Calculated properties

Calculations on the (100) surface of D023 ZrAl3 in I4/mmm (6.0 Å film) with r2SCAN+D3(BJ) yield a surface energy of 2.08 J/m2. Calculations on A15 Nb3Ge in Pm-3n with r2SCAN+rVV10 (remark: doubtful: it includes the strain energy of another functional's geometry) yield a formation energy of -0.35 eV/atom. Calculations on the neutral Sb vacancy (site 2 of 3) in trigonal BiGeSb$_{3}$Te$_{7}$ in P3m1 (36-site supercell, all Δμ = 0 relative to the elemental phases) with PET-OMat-S (machine-learned potential) (remark: doubtful: it includes the strain energy of another functional's geometry) yield a formation energy of 0.90 eV. Calculations on body-centered cubic Mo with LDA yield a density of states within about 0.4 eV of the Fermi level of 0.631 states/eV per atom. Calculations on a (11$\bar{2}$0)-oriented rhombohedral MgPbSSe surface in R3m (4.0 Å thick) with GGA-PBE yield a theoretical band gap of 2.48 eV. With HSE06@PBE, we obtain for orthorhombic Mo$_{3}$S$_{8}$W in Pmm2 a theoretical widest gap near the Fermi level of 1.365 eV and a theoretical gap between filled and empty levels of 1.365 eV. With r²SCAN, we obtain for tetragonal B$_{2}$CdH$_{8}$ in P4$_{2}$nm a formation energy of -0.03 eV/atom. Calculations on hexagonal MoN$_{6}$Nb$_{5}$ in P$\bar{6}$m2 with LDA yield a formation energy of -1.40 eV/atom.